{"formula": "ABC-type thermal ALD of Ir on Ir(111) (A = Ir(CH2CHCH2)3, B = O2, C = H2)", "case": "doses: 10 Pa for 2 s then 100 Pa for 10 s then 100 Pa for 10 s, with 5 s purges", "xc": "a mean-field microkinetic model on optB88-vdW//rev-vdW-DF2 (worse than guessing on published processes)", "remark": "this model missed its lab check; the precursor already loosens a ligand as it lands; the model has no sink for the precursor's carbon, so any that stays limits growth; no growth of Ir; that may be false, as this functional puts deposition too far uphill; not yet steady; a gap in growth may be false, as a full layer can jam in the model", "net number of Ir atoms deposited per unit area per cycle at 100 °C [atoms/nm²]": 0.015}